formula, system, theory, remark, result
clean molybdenum (110) surface, "reaction Si(nPr)(OMe)3 → Si(nPr)(OMe)2* + OMe* (Si(nPr)(OMe)3 = trimethoxy(propyl)silane), 1.12 nm² cell", rev-vdW-DF2//r2SCAN+rVV10, not checked against measurements, "ΔE_r for forming the adsorbed products from the non-interacting reactants, with the surface annealed -2.73 eV"
ligand dissociation step (cyclo[CCHCHCHCHCH])Ru(CHD)(ad) → cyclo[CCHCHCHCHCH](ad) + Ru(CHD)(ad) on the (10-15) facet of Ru, "chd: 1,3-cyclohexadiene", r2SCAN+rVV10//rev-vdW-DF2, this method puts whole depositions too far uphill, "energy change of the surface reaction, each species adsorbed on its own -0.38 eV"